First-principles data

r2SCAN on HSE06 geometries run on AlN, Mn dopant on an Al site (MnAl), charge +2, spin 1, about C3v symmetry, nucleus: N with 4 Al at 1.87 to 1.90 Å, 3.66 Å from the atom with the most spin, mean of 6 alike finished: quadrupole coupling eQVzz/h of ¹⁴N = 0.08 MHz, net spin on the atom (in its Voronoi cell) = 0.003 electrons